Calculated properties

Task: estimate the PBEsol result for Ta(Ti) in h-TiAl2 (1 in 12).
Answer: lattice constant a 3.902 angstrom, cell parameter along the b axis 12.09 angstrom, c 3.964 angstrom, average distance from the dopant site to its 12 nearest neighbors 2.823 angstrom and relative variation of the volume per atom 0.103 %

Q: What does r2SCAN give for Ga(In) (site 2 of 6) in triclinic In6AlAs7 (P1, triclinic) (1 in 12)?
A: The lattice constant a is 4.253 angstrom, the cell parameter along the b axis is 9.499 angstrom, the c is 10.40 angstrom, the average distance from the dopant site to its 4 nearest neighbors is 2.488 angstrom and the relative variation of the volume per atom is -1.565 %.

In the lab, CaBe2Ge2 (P4/nmm) shows a = 4.02, c = 9.92 Å (CaBe2Ge2 type, X-ray diffraction) and a density of 4.21 g/cm³ (CaBe2Ge2 type, X-ray diffraction).
Q: What does PBE give for tetragonal CaBe2Ge2 (P4/nmm, tetragonal)?
A: The lattice constant a is 4.033 angstrom, the c is 9.909 angstrom, the theoretical density is 4.191 g/cm3, the average nearest-neighbor distance is 2.500 angstrom and the minimum distance between any two atoms is 2.306 angstrom.

Q: What does PBEsol give for As substituting for S in Be5O4S (R3m) (1 in 4)?
A: The lattice constant a is 2.828 angstrom, the c is 35.54 angstrom, the average distance from the dopant site to its 4 nearest neighbors is 2.081 angstrom and the relative variation of the volume per atom is 0.273 %.